We ran DFT-LDA on Mo1 Nb1 W1(010) surface in Fmm2, orthorhombic (11.2 Å thick film) and found that its mean distance to the nearest neighbour is 2.687 Å, its distance between the film's outermost nuclei is 9.011 Å and its shortest distance between two atoms is 2.651 Å.
We ran DFT-LDA on full-Heusler MnCo2Si(110) surface (5.8 Å thick film) and found that its mean distance to the nearest neighbour is 2.326 Å, its distance between the film's outermost nuclei is 4.067 Å and its shortest distance between two atoms is 2.255 Å.
We ran GGA-PBE on Hf3 O8 W1(100) surface in Cmmm, orthorhombic (6.8 Å thick film) and found that its mean distance to the nearest neighbour is 1.967 Å, its distance between the film's outermost nuclei is 6.568 Å and its shortest distance between two atoms is 1.800 Å.
When Ir3 Rh1(010) surface in C2/m, monoclinic (8.1 Å thick film) is calculated with GGA-PBEsol, the mean distance to the nearest neighbour is 2.588 Å, the distance between the film's outermost nuclei is 6.539 Å and the shortest distance between two atoms is 2.571 Å.
We ran GGA-PBEsol on Mo1 W2(010) surface in Fmmm, orthorhombic (11.1 Å thick film) and found that its mean distance to the nearest neighbour is 2.668 Å, its distance between the film's outermost nuclei is 8.752 Å and its shortest distance between two atoms is 2.646 Å.
We ran GGA-PBE on ordered Hf0.5Zr0.25Ti0.25O2(010) surface in Cmm2, orthorhombic (10.2 Å thick film) and found that its mean distance to the nearest neighbour is 1.995 Å, its distance between the film's outermost nuclei is 9.397 Å and its shortest distance between two atoms is 1.799 Å.
We ran r²SCAN on Se1 Sn3 Te2(010) surface in C2/m, monoclinic (13.1 Å thick film) and found that its mean distance to the nearest neighbour is 2.889 Å, its distance between the film's outermost nuclei is 11.42 Å and its shortest distance between two atoms is 2.794 Å.
When ordered Cd0.5Zn0.5S0.5Se0.5(11-20) surface in P3m1, trigonal (8.0 Å thick film) is calculated with GGA-PBEsol, the mean distance to the nearest neighbour is 2.375 Å, the distance between the film's outermost nuclei is 6.910 Å and the shortest distance between two atoms is 2.264 Å.
We ran r²SCAN on As1 Cd1 Cl1 Mg1(11-20) surface in P3m1, trigonal (6.6 Å thick film) and found that its mean distance to the nearest neighbour is 2.488 Å, its distance between the film's outermost nuclei is 4.936 Å and its shortest distance between two atoms is 2.450 Å.
When Pt1 Rh1(11-20) surface in R-3m, rhombohedral (6.8 Å thick film) is calculated with GGA-PBEsol, the mean distance to the nearest neighbour is 2.611 Å, the distance between the film's outermost nuclei is 5.290 Å and the shortest distance between two atoms is 2.568 Å.
When Ga3 S4 Sb1(100) surface in I4/mmm, tetragonal (8.1 Å thick film) is calculated with GGA-PBEsol, the mean distance to the nearest neighbour is 2.564 Å, the distance between the film's outermost nuclei is 5.519 Å and the shortest distance between two atoms is 2.494 Å.
When an atomically thin sheet of scandium sesquitelluride in R-3m, rhombohedral (1 ML) is calculated with PBE+D3(BJ), the mean distance to the nearest neighbour is 2.864 Å, the height between the outermost atoms is 6.904 Å and the lattice constant a is 4.078 Å.
When an atomically thin sheet of Mo1 Re1 S2 Se2 in C2/m, monoclinic (2-layer-thick film) is calculated with PBE+D3(BJ), the mean distance to the nearest neighbour is 2.428 Å, the height between the outermost atoms is 9.670 Å and the mean spacing of the layers is 6.327 Å.
When cobalt monoaluminide(10-10) surface in P63/mmc, hexagonal (4.6 Å thick film) is calculated with GGA-PBEsol (remark: doubtful: the cells may differ in a second way, such as a distortion that only some of them made, so their differences needn't come from the stated change), the mean distance to the nearest neighbour is 2.341 Å, the distance between the film's outermost nuclei is 2.739 Å and the shortest distance between two atoms is 2.297 Å.
When an atomically thin sheet of Ga6 Se5 Te1 is calculated with GGA-PBE, the mean distance to the nearest neighbour is 2.494 Å, the height between the outermost atoms is 5.249 Å, the lattice constant a is 3.879 Å, the lattice constant b is 22.79 Å, the mean distance from Te to its 3 nearest neighbours is 2.683 Å and the mean distance from Se to its 3 nearest neighbours is 2.513 Å.
We ran PBE+D3(BJ) on a sheet of MoSeTe in P-3m1 (4 layers) and found that its mean distance to the nearest neighbour is 2.594 Å, its height between the outermost atoms is 23.26 Å and its mean spacing of the layers is 6.560 Å.